Computed values

r²SCAN run on rhenium technetium carbide Re3TcC2 in P-3m1 finished: volume = 11.4 Å³ per atom
HSE06 run on MgZnTeSe in P3m1 finished: volume = 27.8 Å³ per atom
GGA-PBEsol run on ordered Ti3In0.5Ga0.5 in P-6m2 finished: net moment = 0.00 μB per atom
r2SCAN+rVV10 run on ScAl13As14 in R3 finished: energy of formation = -0.62 eV per atom
r²SCAN run on TaMnGa2Al4 in P4/mmm finished: density = 6.71 g/cm³, energy above competing phases = 30 meV/atom, cohesive energy = 4.15 eV/atom, states at Fermi level = 0.18 per eV per atom
the study of a defect (r2SCAN, against HSE06's band edges) run on Ca2As7I in P213, H interstitial defect finished: defect's formation energy in mid-gap, under the growth that favours it = 1.50 eV, formation energy of interstitial H⁺ at the valence-band top = 0.54 eV
r²SCAN run on hafnium cobalt boride HfCo3B2 in P6/mmm, (21-31) surface, spin polarisation off finished: surface energy = 3.02 J/m²
r²SCAN run on calcium digermanide in P-3m1 finished: mean energy of a set of vacancies = 0.71 eV
HSE06 run on GeSi2O6 in C2/c finished: calculated least direct gap = 6.85 eV
RPBE run on KY2Bi20Cu12O24Se10 in P4mm, (001) surface (remark: on the K side of (001), next to Cu) finished: barrier to splitting gaseous CO2 in RPBE = 0.65 eV, transition-state energy for splitting CO2 in RPBE = 0.65 eV, energy of CO2's fragments side by side in RPBE = 0.60 eV
r2SCAN+rVV10 run on NaSc28As24Te8 in P-3m1 finished: density = 4.93 g/cm³, energy above competing phases = 36 meV/atom, cohesive energy = 4.99 eV/atom, states at Fermi level = 0.18 per eV per atom
r²SCAN run on lanthanum ruthenium silicide LaRuSi in P4/nmm finished: net moment = 0.00 μB per atom
r²SCAN run on CaY2PN4F in I4/mcm finished: net moment = 0.00 μB per atom
r²SCAN run on erbium palladium antimonide ErPdSb in P63mc finished: energy of formation = -1.18 eV per atom
r²SCAN run on Sr3Pd4H12 in P4/mmm finished: volume = 11.0 Å³ per atom
r²SCAN run on SrLaPd2 in Pmmn finished: mean surface energy of the equilibrium shape = 0.62 J/m², share of the equilibrium shape on its main form of face = 41 %, flatness of the equilibrium shape = 1.67, elongation of the equilibrium shape = 1.03, sphericity of the equilibrium shape = 0.86, formation energy of a 5 nm particle = -0.599 eV per atom